Calculated properties

Within r2SCAN+rVV10, C12H14CuN4O5 in C2 is found to have a Cu 3d orbital occupancy per atom of 9.3, an occupied Cu 3d band centre relative to the VBM of -1.94 eV, a C 2p orbital occupancy per atom of 2.6, an occupied C 2p band centre relative to the VBM of -5.50 eV, an O 2p orbital occupancy per atom of 4.8 and an occupied O 2p band centre relative to the VBM of -4.21 eV.
Na₃NbOF₆ in P2₁2₁2₁ was studied in r2SCAN, where its Nb 4d orbital occupancy per atom equals 2.3, its occupied Nb 4d band centre relative to the VBM equals -2.94 eV, its O 2p orbital occupancy per atom equals 4.7, its occupied O 2p band centre relative to the VBM equals -0.50 eV, its F 2p orbital occupancy per atom equals 5.6 and its occupied F 2p band centre relative to the VBM equals -1.91 eV.